TaWMo$_{2}$Ru$_{2}$Pt$_{2}$ (Cmmm) | r2SCAN+SOC (remark: doubtful: it includes the strain energy of another functional's geometry) | E$_{mix}$ (ref. WMoRuPt and TaMoRuPt, both Pmmm): -2.846 meV per atom